DFT results

4H-silicon carbide, (H_i + B_Si) complex, 4H polytype, charge -1, spin 1/2, on the hexagonal site of Si, about C3v symmetry, nucleus: C with 4 Si at 1.88 to 1.91 Å, 4.33 Å from the atom with the most spin, mean of 3 alike by r²SCAN on HSE06 geometries (remark: in a test radical the isotropic part was over 25% off the all-electron value) -> carbon-13 contact hyperfine coupling 28.5 MHz, b(¹³C) (where A∥ = a + 2b) 1.41 MHz